DFT results

compound	symmetry	case	functional	workfunction [eV]
triclinic HfZr4N (110) surface	P-1, triclinic	11.1 Å thick	HSE06	3.60